Relaxed structures from a DFT study of an N vacancy near the interface of Al2SiO5 on GaN(0001)

They can include metastable forms and reference structures, such as a clean host or a free molecule. Learned potentials proposed many of the starting structures, and made any amorphous part.

A periodic cell (Al30Ga75H4N74O76Si15, charge -3), relaxed in r2SCAN:
274
Lattice="11.4785 0 0 -0.4415 11.47 0 0.5053 -0.5656 23.5528" pbc="T T T"
N 3.583 0.895 0.05
N 10.242 7.819 0.02
N 0.985 10.129 0.035
N 0.479 1.647 0.066
N 2.704 3.969 0.071
N 8.098 5.517 0.054
N 7.217 8.61 0.054
N 4.089 9.203 0.058
N 9.377 10.855 0.095
Ga 8.438 0.679 0.546
Ga 5.375 1.486 0.514
Ga 7.572 3.725 0.574
Ga 4.526 4.533 0.582
Ga 1.45 5.353 0.63
Ga 9.891 5.988 0.605
Ga 6.711 6.801 0.62
Ga 0.568 8.308 0.616
Ga 2.259 2.202 0.702
Ga 10.715 2.999 0.678
Ga 8.927 9.054 0.736
Ga 5.802 9.778 0.655
Ga 2.808 10.508 0.668
Ga -0.328 11.363 0.741
Ga 3.622 7.357 0.828
N 8.465 0.685 2.513
N 5.407 1.468 2.491
N 7.615 3.73 2.53
N 4.555 4.537 2.547
N 0.427 8.403 2.535
N 2.308 2.24 2.626
N 10.708 2.998 2.616
N 1.457 5.372 2.586
N 9.864 6.024 2.566
N 6.869 6.798 2.558
N 5.801 9.88 2.584
N 2.757 10.652 2.594
N 0.094 -0.061 2.656
N 8.912 9.117 2.651
Ga 4.948 6.536 3.043
Ga 2.056 7.337 3.034
Ga 6.689 0.17 3.182
Ga 3.649 0.936 3.197
Ga 8.928 2.465 3.177
Ga 5.832 3.263 3.169
Ga 2.782 4.082 3.17
Ga 11.211 4.806 3.216
Ga 8.096 5.513 3.183
Ga 10.243 7.82 3.221
Ga 7.118 8.595 3.206
Ga 1.014 10.108 3.226
Ga 9.355 10.895 3.23
Ga 0.553 1.722 3.254
Ga 3.95 9.076 3.293
N 8.937 2.472 5.147
N 5.847 3.236 5.141
N 4.963 6.298 5.141
N 6.731 0.199 5.158
N 3.635 0.956 5.174
N 0.549 1.708 5.213
N 2.757 4.008 5.156
N 11.155 4.768 5.177
N 8.067 5.528 5.159
N 1.874 7.073 5.181
N 10.268 7.838 5.188
N 7.163 8.605 5.181
N 0.988 10.136 5.199
N 9.371 10.9 5.189
N 4.085 9.401 5.293
Ga 4.525 4.542 5.745
Ga 11.583 -0.083 5.825
Ga 8.49 0.7 5.793
Ga 5.396 1.465 5.78
Ga 2.325 2.24 5.798
Ga 10.701 2.993 5.782
Ga 7.607 3.748 5.763
Ga 1.452 5.311 5.765
Ga 9.834 6.048 5.775
Ga 6.704 6.805 5.75
Ga 3.644 7.576 5.771
Ga 0.58 8.336 5.798
Ga 8.929 9.103 5.792
Ga 5.841 9.882 5.81
Ga 2.754 10.641 5.833
N 5.388 1.47 7.746
N 7.611 3.742 7.735
N 4.511 4.519 7.733
N 9.841 6.05 7.736
N 6.718 6.809 7.732
N 11.569 -0.082 7.812
N 8.506 0.7 7.759
N 2.31 2.218 7.792
N 10.704 2.987 7.751
N 1.444 5.282 7.753
N 3.654 7.569 7.764
N 0.573 8.373 7.791
N 8.94 9.106 7.765
N 5.851 9.885 7.788
N 2.74 10.637 7.823
Ga 11.166 4.771 8.348
Ga 8.059 5.548 8.302
Ga 6.727 0.209 8.355
Ga 3.642 0.937 8.413
Ga 0.532 1.707 8.391
Ga 8.945 2.483 8.372
Ga 5.826 3.261 8.352
Ga 2.761 4.02 8.38
Ga 4.952 6.293 8.385
Ga 1.899 7.071 8.373
Ga 10.286 7.838 8.36
Ga 7.167 8.588 8.368
Ga 4.076 9.338 8.407
Ga 9.355 10.878 8.428
Ga 0.99 10.147 8.476
N 8.08 5.559 10.242
N 6.721 0.243 10.289
N 8.955 2.499 10.348
N 5.821 3.276 10.312
N 11.174 4.764 10.318
N 1.903 7.068 10.328
N 10.313 7.825 10.313
N 7.155 8.578 10.322
N 3.641 0.929 10.399
N 0.507 1.7 10.375
N 2.748 4.014 10.367
N 4.947 6.269 10.367
N 4.078 9.312 10.384
N 9.313 10.868 10.425
N 0.979 10.182 10.52
Ga 7.603 3.805 10.841
Ga 9.838 6.051 10.844
Ga 5.406 1.481 10.931
Ga 2.291 2.218 10.887
Ga 1.444 5.314 10.946
Ga 6.722 6.789 10.891
Ga 0.59 8.33 10.948
Ga 5.85 9.894 10.896
Ga 8.447 0.725 10.981
Ga 10.705 3.017 10.974
Ga 4.507 4.519 11.034
Ga 8.918 9.027 11.021
Ga 11.486 -0.055 11.068
Ga 3.649 7.537 11.106
Ga 2.824 10.599 11.115
H 9.032 8.675 12.506
O 6.017 10.345 12.616
O 7.572 3.852 12.695
O 9.8 5.693 12.703
O 6.851 6.429 12.689
O 5.45 1.829 12.796
O 2.23 2.116 12.758
O 0.958 8.174 12.772
O 11.071 0.394 12.935
O 8.348 1.111 12.858
O 11.101 3.172 12.897
O 4.171 4.178 12.913
O 1.202 5.464 12.86
O 3.575 7.104 12.897
O 3.317 10.438 12.89
Al 7.101 2.287 13.4
Al 0.615 1.792 13.519
Al 11.154 4.852 13.472
Al 8.197 5.447 13.496
Al 3.867 2.254 13.603
Al 2.156 6.679 13.786
Al 9.494 0.23 13.945
O 8.14 10.126 14.03
Si 6.451 10.095 14.108
Si 0.554 8.831 14.195
Al 6.367 7.057 14.297
Si 4.278 4.778 14.445
O 1.33 10.225 14.426
Si 2.877 10.804 14.379
O 10.498 8.905 14.49
O 3.456 0.904 14.639
O 8.142 7.065 14.629
O 5.953 8.663 14.643
O 5.561 5.615 14.849
O 8.731 4.499 14.878
Al 8.838 8.667 14.869
O 7.055 2.423 15.065
O 4.078 3.267 15.133
O 2.953 5.531 15.092
O 1.16 7.555 15.097
O 6.455 -0.274 15.171
O 0.781 1.703 15.193
O 11.197 5.255 15.245
O 9.699 0.789 15.538
O 3.542 10.273 15.841
Si 9.768 4.756 16.01
Al 0.103 6.742 16.447
O 8.646 9.313 16.425
Al 1.018 0.76 16.559
Si 6.613 2.412 16.561
Al 5.618 -0.37 16.681
Al 3.562 2.4 16.742
O 5.235 1.513 16.813
O 10.134 3.352 16.781
O 1.804 3.502 16.909
O 0.749 10.521 16.856
Al 2.806 5.051 16.971
O 9.711 6.1 16.951
Al 9.45 1.442 17.095
O 6.586 3.862 17.212
O 2.645 0.951 17.288
O 1.471 6.169 17.416
O 11.147 8.123 17.421
Al 2.648 10.621 17.392
O 7.671 1.511 17.475
Al 0.263 3.204 17.637
O 3.889 6.559 17.667
O 6.738 6.741 17.675
O 3.997 3.859 17.765
O 6.518 10.133 17.771
O 11.324 1.364 17.869
Si 8.132 9.71 17.85
Si 0.384 9.397 17.985
Al 8.439 6.693 18.246
O 2.022 9.036 18.199
O 4.193 10.802 18.225
O 9.321 -0.271 18.307
Si 5.347 6.866 18.472
Al 2.431 7.305 18.467
Al 5.56 4.039 18.605
O 8.431 8.419 18.789
O 11.32 4.049 19.079
O 4.971 8.286 19.139
O 9.18 2.466 19.155
O 8.837 5.23 19.234
Al 5.409 10.024 19.243
O 11.227 10.195 19.195
Al 10.737 0.154 19.273
Al 7.543 1.662 19.366
O 5.419 5.565 19.505
O 6.208 2.758 19.612
Si 9.768 3.983 19.585
O 6.98 0.056 19.995
O 2.009 6.925 20.047
O 10.682 0.868 20.928
O 5.319 9.937 21.115
O 10.11 3.641 21.197
O 2.288 4.709 21.245
O 9.331 7.377 21.25
O 1.731 -0.426 21.28
O 7.744 1.974 21.267
O 1.431 2.529 21.292
O 11.473 5.897 21.316
O 6.34 7.5 21.329
O 8.013 9.872 21.324
O 4.624 2.669 21.384
O 6.764 4.456 21.415
O 4.085 6.636 21.422
O 0.241 8.578 21.433
O 2.931 8.991 21.38
Si 6.272 2.929 21.497
Al 5.713 5.851 21.507
Si 2.476 6.334 21.469
Si 6.7 10.768 21.509
Al 0.437 4.21 21.567
Al 9.462 2.048 21.668
Al 7.892 8.164 21.729
Al 4.587 8.378 21.707
Al 0.862 0.957 21.771
Al 3.047 3.217 21.787
Si 10.815 7.262 21.811
Si 1.512 9.539 21.828
H 4.033 0.315 22.583
H 8.557 4.952 22.586
H 9.889 10.215 22.629
N 2.179 6.509 23.198
N 7.153 -0.361 23.266
N 6.337 2.666 23.379
N 5.529 5.68 23.434
N 9.47 1.892 23.507
N 11.702 4.144 23.499

A periodic cell (Al30Ga75H4N74O76Si15, charge -2, net moment 1 μB), relaxed in r2SCAN:
274
Lattice="11.4785 0 0 -0.4415 11.47 0 0.5053 -0.5656 23.5528" pbc="T T T"
N 3.587 0.948 0.028
N 4.915 6.352 0.02
N 1.007 10.127 0.03
N 0.468 1.658 0.074
N 2.692 3.975 0.074
N 8.047 5.568 0.108
N 10.292 7.837 0.067
N 7.239 8.601 0.062
N 9.386 10.862 0.09
Ga 8.464 0.714 0.524
Ga 5.384 1.514 0.498
Ga 7.559 3.746 0.581
Ga 4.492 4.561 0.609
Ga 1.417 5.319 0.622
Ga 9.865 6.004 0.623
Ga 5.86 9.856 0.555
Ga 2.834 10.566 0.596
Ga 2.249 2.207 0.7
Ga 10.698 3.004 0.678
Ga 6.646 6.84 0.694
Ga 3.596 7.682 0.71
Ga 0.627 8.306 0.672
Ga 8.946 9.06 0.742
Ga -0.315 11.361 0.728
N 8.496 0.681 2.498
N 5.414 1.439 2.478
N 7.601 3.734 2.541
N 5.92 9.914 2.501
N 2.298 2.167 2.622
N 10.689 2.948 2.615
N 4.514 4.457 2.558
N 1.376 5.207 2.56
N 9.799 6.023 2.584
N 6.618 6.795 2.639
N 0.668 8.247 2.609
N 2.784 10.617 2.551
N -0.323 11.335 2.645
N 8.977 9.057 2.658
Ga 4.116 9.176 3.005
Ga 6.729 0.184 3.17
Ga 3.662 0.901 3.194
Ga 8.914 2.456 3.186
Ga 5.83 3.224 3.171
Ga 2.748 3.982 3.189
Ga 11.125 4.748 3.221
Ga 7.995 5.54 3.197
Ga 2.176 6.909 3.195
Ga 10.346 7.782 3.234
Ga 7.146 8.57 3.206
Ga 1.055 10.053 3.225
Ga 9.366 10.866 3.226
Ga 0.54 1.668 3.251
Ga 4.688 6.334 3.287
N 6.729 0.167 5.141
N 5.841 3.208 5.141
N 4.076 9.325 5.119
N 3.641 0.916 5.163
N 0.544 1.675 5.206
N 8.928 2.449 5.15
N 2.749 3.968 5.168
N 11.147 4.739 5.177
N 8.061 5.511 5.162
N 1.867 7.044 5.22
N 10.279 7.813 5.191
N 7.169 8.581 5.171
N 0.998 10.102 5.188
N 9.375 10.875 5.18
N 4.982 6.252 5.26
Ga 11.589 -0.115 5.823
Ga 8.489 0.671 5.793
Ga 5.4 1.434 5.778
Ga 2.32 2.191 5.806
Ga 10.695 2.961 5.788
Ga 7.601 3.727 5.771
Ga 4.516 4.482 5.795
Ga 1.442 5.264 5.792
Ga 9.83 6.023 5.779
Ga 6.726 6.788 5.788
Ga 3.648 7.551 5.793
Ga 0.574 8.317 5.82
Ga 8.934 9.082 5.788
Ga 5.816 9.841 5.764
Ga 2.779 10.585 5.792
N 5.388 1.447 7.737
N 7.607 3.722 7.737
N 9.84 6.027 7.735
N 5.832 9.856 7.745
N 11.572 -0.11 7.803
N 8.504 0.673 7.753
N 2.308 2.186 7.792
N 10.702 2.962 7.75
N 4.505 4.485 7.759
N 1.441 5.256 7.76
N 6.724 6.791 7.753
N 3.65 7.555 7.766
N 0.57 8.35 7.799
N 8.938 9.083 7.758
N 2.752 10.602 7.787
Ga 6.721 0.178 8.339
Ga 8.062 5.524 8.315
Ga 3.644 0.904 8.404
Ga 0.528 1.68 8.393
Ga 8.941 2.46 8.373
Ga 5.828 3.23 8.367
Ga 2.754 3.987 8.397
Ga 11.16 4.747 8.358
Ga 4.951 6.27 8.39
Ga 1.895 7.047 8.383
Ga 10.281 7.816 8.366
Ga 7.162 8.575 8.363
Ga 4.075 9.316 8.42
Ga 9.356 10.854 8.425
Ga 0.998 10.125 8.469
N 8.08 5.54 10.249
N 6.716 0.218 10.271
N 8.953 2.48 10.343
N 5.821 3.253 10.32
N 11.171 4.745 10.321
N 1.901 7.044 10.332
N 10.31 7.806 10.315
N 7.149 8.564 10.313
N 3.641 0.903 10.388
N 0.504 1.681 10.37
N 2.744 3.992 10.374
N 4.943 6.249 10.366
N 4.075 9.291 10.386
N 9.312 10.847 10.42
N 0.982 10.163 10.506
Ga 5.405 1.455 10.934
Ga 2.291 2.192 10.886
Ga 7.604 3.786 10.85
Ga 9.836 6.033 10.855
Ga 6.719 6.772 10.887
Ga 0.589 8.312 10.946
Ga 5.847 9.876 10.895
Ga 8.441 0.705 10.967
Ga 10.702 2.997 10.978
Ga 4.505 4.498 11.039
Ga 1.439 5.291 10.958
Ga 8.912 9.008 11.018
Ga 11.488 -0.074 11.059
Ga 3.647 7.514 11.11
Ga 2.821 10.58 11.117
H 9.011 8.641 12.499
O 6.007 10.347 12.607
O 7.572 3.839 12.702
O 9.795 5.681 12.71
O 6.84 6.417 12.684
O 8.341 1.097 12.842
O 5.447 1.817 12.797
O 2.23 2.098 12.753
O 0.967 8.17 12.769
O 11.077 0.38 12.921
O 11.098 3.16 12.896
O 4.164 4.168 12.918
O 1.193 5.454 12.867
O 3.575 7.085 12.9
O 3.31 10.423 12.889
Al 7.1 2.272 13.404
Al 0.614 1.782 13.518
Al 11.146 4.839 13.485
Al 8.189 5.439 13.501
Al 3.863 2.251 13.604
Al 2.148 6.676 13.786
Al 9.496 0.212 13.91
O 8.136 10.116 14.012
Si 6.448 10.094 14.096
Si 0.552 8.829 14.189
Al 6.353 7.055 14.287
Si 4.271 4.778 14.447
O 1.326 10.221 14.432
Si 2.871 10.8 14.376
O 10.492 8.897 14.471
O 3.459 0.898 14.636
O 8.129 7.054 14.621
O 5.947 8.664 14.634
Al 8.832 8.654 14.845
O 8.732 4.498 14.887
O 5.554 5.613 14.85
O 7.073 2.429 15.07
O 4.071 3.265 15.136
O 2.946 5.532 15.099
O 1.154 7.556 15.095
O 6.462 -0.261 15.15
O 0.786 1.723 15.191
O 11.191 5.26 15.257
O 9.705 0.789 15.492
O 3.545 10.282 15.84
Si 9.761 4.769 16.023
Al 0.092 6.763 16.446
O 8.638 9.283 16.407
Al 5.608 -0.34 16.647
Al 1.045 0.812 16.573
Si 6.641 2.454 16.568
O 5.268 1.543 16.824
Al 3.587 2.429 16.755
O 10.12 3.371 16.816
O 1.79 3.522 16.942
O 0.756 10.568 16.867
Al 9.468 1.416 17.047
Al 2.791 5.074 16.97
O 9.702 6.122 16.955
O 6.591 3.908 17.21
O 2.672 0.982 17.297
O 1.46 6.192 17.422
O 11.151 8.157 17.414
Al 2.653 10.644 17.391
O 7.722 1.593 17.5
Al 0.248 3.244 17.673
O 3.882 6.62 17.68
O 6.72 6.8 17.704
O 6.537 10.16 17.748
O 4.001 3.904 17.755
Si 8.152 9.729 17.826
O 11.323 1.4 17.878
Si 0.383 9.433 17.983
O 9.363 -0.254 18.237
Al 8.431 6.739 18.24
O 2.02 9.066 18.201
O 4.21 10.83 18.204
Si 5.328 6.908 18.503
Al 2.409 7.333 18.467
Al 5.559 4.104 18.598
O 8.448 8.46 18.798
O 11.319 4.109 19.114
O 4.967 8.325 19.219
Al 5.444 10.072 19.196
O 11.229 10.22 19.204
Al 10.737 0.18 19.267
O 9.185 2.535 19.279
O 8.827 5.296 19.258
Al 7.551 1.765 19.382
O 5.393 5.607 19.524
O 6.205 2.847 19.633
Si 9.767 4.061 19.622
O 7.127 0.124 19.973
O 2.022 6.948 20.055
O 10.664 0.911 20.922
O 5.355 10.05 21.027
O 10.111 3.748 21.243
O 1.706 -0.386 21.297
O 7.706 2.069 21.31
O 1.414 2.56 21.305
O 2.319 4.726 21.273
O 9.366 7.337 21.298
O 6.352 7.528 21.33
O 2.92 9.068 21.302
O 8.037 9.856 21.335
O 4.611 2.625 21.398
O 11.615 5.962 21.397
O 4.064 6.71 21.439
O 0.234 8.617 21.445
Si 6.239 2.971 21.527
O 6.66 4.523 21.517
Si 2.459 6.353 21.485
Al 4.6 8.475 21.525
Si 6.76 10.814 21.467
Al 9.445 2.126 21.628
Al 0.445 4.229 21.577
Al 5.658 5.927 21.581
Al 7.92 8.149 21.731
Al 0.829 0.989 21.778
Al 3.048 3.213 21.79
Si 1.512 9.575 21.812
Si 10.855 7.292 21.856
H 4.047 0.38 22.561
H 8.491 5.029 22.641
H 9.894 10.211 22.625
N 7.191 -0.301 23.226
N 2.269 6.52 23.275
N 6.309 2.719 23.412
N 4.664 8.827 23.403
N 9.464 1.934 23.483
N 11.676 4.161 23.506

A periodic cell (Al30Ga75H4N74O76Si15, charge -2, net moment 1 μB), relaxed in r2SCAN:
274
Lattice="11.4785 0 0 -0.4415 11.47 0 0.5053 -0.5656 23.5528" pbc="T T T"
N 4.908 6.324 0.011
N 10.236 7.82 0.021
N 7.214 8.61 0.05
N 4.085 9.229 0.017
N 0.985 10.123 0.037
N 3.576 0.886 0.06
N 0.463 1.651 0.06
N 2.685 3.959 0.058
N 8.034 5.546 0.07
N 9.372 10.863 0.079
Ga 8.438 0.698 0.531
Ga 5.365 1.495 0.521
Ga 7.545 3.732 0.573
Ga 4.487 4.552 0.613
Ga 1.379 5.28 0.584
Ga 9.851 5.986 0.59
Ga 6.659 6.834 0.647
Ga 0.544 8.311 0.609
Ga 5.815 9.812 0.607
Ga 2.247 2.186 0.691
Ga 10.681 2.991 0.658
Ga 3.432 7.456 0.676
Ga 8.925 9.066 0.72
Ga 2.809 10.507 0.66
Ga -0.333 11.366 0.728
N 8.497 0.693 2.499
N 5.405 1.483 2.496
N 7.599 3.746 2.53
N 1.403 5.237 2.537
N 0.546 8.33 2.544
N 5.916 9.926 2.544
N 2.333 2.173 2.614
N 10.699 2.968 2.596
N 4.518 4.63 2.582
N 9.837 6.027 2.55
N 6.786 6.83 2.586
N 8.984 9.105 2.634
N 2.841 10.509 2.61
N -0.305 11.373 2.64
Ga 2.025 7.069 2.92
Ga 6.734 0.22 3.189
Ga 3.675 0.873 3.209
Ga 8.921 2.473 3.183
Ga 5.816 3.295 3.178
Ga 2.774 4.014 3.183
Ga 11.151 4.763 3.212
Ga 8.063 5.531 3.188
Ga 10.299 7.801 3.222
Ga 7.201 8.615 3.215
Ga 1.046 10.079 3.233
Ga 9.384 10.898 3.231
Ga 0.558 1.701 3.25
Ga 4.955 6.546 3.252
Ga 4.234 9.15 3.268
N 1.949 7.08 5.032
N 8.95 2.477 5.142
N 5.855 3.241 5.135
N 2.773 3.996 5.146
N 6.752 0.2 5.152
N 3.655 0.939 5.166
N 0.564 1.701 5.197
N 11.173 4.77 5.159
N 8.08 5.534 5.15
N 4.998 6.292 5.211
N 10.304 7.828 5.172
N 7.196 8.607 5.175
N 4.116 9.386 5.235
N 1.019 10.125 5.183
N 9.395 10.898 5.178
Ga 1.478 5.317 5.732
Ga 0.128 -0.089 5.829
Ga 8.515 0.701 5.802
Ga 5.415 1.465 5.786
Ga 2.337 2.223 5.807
Ga 10.719 2.989 5.788
Ga 7.621 3.749 5.772
Ga 4.535 4.52 5.779
Ga 9.85 6.043 5.779
Ga 6.752 6.814 5.796
Ga 3.672 7.58 5.798
Ga 0.621 8.321 5.768
Ga 8.967 9.104 5.801
Ga 5.874 9.885 5.823
Ga 2.782 10.631 5.834
N 5.405 1.471 7.741
N 10.723 2.988 7.744
N 7.624 3.745 7.733
N 4.525 4.519 7.741
N 1.465 5.299 7.711
N 9.857 6.048 7.727
N 11.592 -0.089 7.802
N 8.526 0.699 7.757
N 2.327 2.216 7.785
N 6.739 6.815 7.75
N 3.666 7.574 7.758
N 0.603 8.358 7.753
N 8.964 9.104 7.761
N 5.865 9.883 7.78
N 2.768 10.63 7.807
Ga 11.189 4.774 8.344
Ga 8.08 5.545 8.319
Ga 6.745 0.212 8.36
Ga 3.66 0.935 8.418
Ga 0.548 1.703 8.397
Ga 8.962 2.486 8.377
Ga 5.843 3.258 8.367
Ga 2.769 4.021 8.382
Ga 4.968 6.293 8.4
Ga 1.915 7.069 8.391
Ga 10.313 7.835 8.356
Ga 7.192 8.595 8.384
Ga 4.095 9.34 8.43
Ga 9.378 10.877 8.435
Ga 1.013 10.137 8.469
N 6.736 0.242 10.289
N 8.97 2.502 10.347
N 5.835 3.276 10.321
N 11.193 4.767 10.31
N 8.096 5.561 10.251
N 1.92 7.065 10.335
N 10.334 7.824 10.306
N 7.173 8.581 10.33
N 3.657 0.926 10.398
N 0.521 1.698 10.373
N 2.759 4.016 10.364
N 4.96 6.272 10.371
N 4.096 9.31 10.394
N 9.33 10.867 10.426
N 1 10.176 10.505
Ga 5.42 1.479 10.941
Ga 2.305 2.216 10.889
Ga 7.618 3.805 10.852
Ga 9.856 6.051 10.851
Ga 6.737 6.79 10.897
Ga 5.868 9.898 10.907
Ga 8.464 0.728 10.979
Ga 10.721 3.019 10.975
Ga 4.517 4.519 11.041
Ga 1.456 5.311 10.96
Ga 0.606 8.332 10.953
Ga 8.941 9.027 11.023
Ga 11.507 -0.058 11.068
Ga 3.664 7.536 11.121
Ga 2.837 10.6 11.121
H 9.052 8.66 12.506
O 6.008 10.361 12.626
O 7.581 3.852 12.705
O 9.806 5.694 12.71
O 6.849 6.425 12.693
O 5.457 1.833 12.807
O 2.239 2.117 12.76
O 0.968 8.183 12.78
O 11.085 0.393 12.936
O 8.354 1.111 12.857
O 11.108 3.176 12.899
O 4.171 4.181 12.924
O 1.202 5.471 12.872
O 3.583 7.102 12.91
O 3.315 10.439 12.9
Al 7.11 2.287 13.408
Al 0.622 1.797 13.519
Al 11.156 4.852 13.485
Al 8.201 5.448 13.503
Al 3.871 2.261 13.607
Al 2.154 6.69 13.791
Al 9.506 0.221 13.922
O 8.142 10.124 14.025
Si 6.454 10.101 14.112
Si 0.555 8.841 14.201
Al 6.362 7.059 14.296
O 1.33 10.233 14.445
Si 2.874 10.814 14.385
Si 4.274 4.787 14.453
O 10.499 8.907 14.503
O 8.139 7.059 14.631
O 5.957 8.667 14.646
O 3.462 0.912 14.651
O 8.731 4.498 14.891
O 5.555 5.622 14.863
Al 8.835 8.662 14.859
O 7.074 2.422 15.078
O 4.074 3.274 15.143
O 2.945 5.535 15.105
O 1.159 7.564 15.105
O 6.466 -0.268 15.181
O 0.783 1.733 15.196
O 11.187 5.263 15.263
O 9.712 0.778 15.516
O 3.541 10.288 15.853
Si 9.758 4.766 16.028
Al 0.09 6.762 16.439
O 8.622 9.284 16.425
Al 1.02 0.803 16.568
Si 6.625 2.435 16.569
Al 5.601 -0.361 16.671
Al 3.577 2.412 16.746
O 5.252 1.529 16.831
O 10.109 3.376 16.84
O 0.736 10.561 16.872
O 1.771 3.52 16.955
Al 2.781 5.06 16.967
O 9.695 6.116 16.965
Al 9.45 1.406 17.065
O 6.584 3.886 17.22
O 2.648 0.977 17.3
O 1.453 6.184 17.418
O 11.141 8.144 17.421
Al 2.637 10.646 17.398
O 7.696 1.561 17.504
Al 11.715 3.231 17.691
O 3.877 6.598 17.679
O 6.711 6.769 17.7
O 3.988 3.886 17.76
Si 8.121 9.712 17.843
O 6.508 10.142 17.774
O 11.301 1.385 17.886
Si 0.37 9.422 17.985
Al 8.42 6.719 18.237
O 2.01 9.063 18.2
O 4.185 10.821 18.229
O 9.324 -0.267 18.274
Al 2.406 7.33 18.445
Si 5.321 6.894 18.496
Al 5.546 4.082 18.599
O 8.419 8.437 18.808
O 11.301 4.058 19.161
O 4.959 8.305 19.205
Al 5.405 10.052 19.235
O 11.213 10.203 19.209
Al 10.721 0.161 19.268
O 9.149 2.493 19.285
O 8.804 5.264 19.252
Al 7.511 1.71 19.38
O 5.39 5.592 19.531
O 6.189 2.822 19.639
Si 9.727 4.023 19.625
O 7.008 0.084 19.99
O 2 6.95 20.031
O 10.652 0.884 20.926
O 5.313 9.984 21.106
O 10.057 3.717 21.247
O 2.287 4.699 21.228
O 1.711 -0.408 21.289
O 7.673 2 21.316
O 1.399 2.533 21.28
O 11.554 5.938 21.341
O 9.327 7.349 21.26
O 8.001 9.868 21.329
O 4.588 2.586 21.397
Si 2.421 6.325 21.442
O 4.034 6.661 21.446
O 6.314 7.508 21.36
O 0.227 8.598 21.442
O 2.917 9.024 21.361
Si 6.214 2.931 21.523
Al 0.408 4.203 21.512
O 6.644 4.482 21.518
Al 5.641 5.888 21.543
Si 6.704 10.793 21.499
Al 9.418 2.086 21.624
Al 4.575 8.414 21.633
Al 7.886 8.158 21.717
Al 0.822 0.965 21.765
Al 3.025 3.192 21.769
Si 10.816 7.276 21.812
Si 1.501 9.559 21.821
H 4.033 0.293 22.592
H 8.492 4.987 22.603
H 9.884 10.228 22.613
N 2.175 6.494 23.207
N 7.146 -0.347 23.262
N 6.287 2.692 23.42
N 9.441 1.91 23.479
N 11.651 4.138 23.463
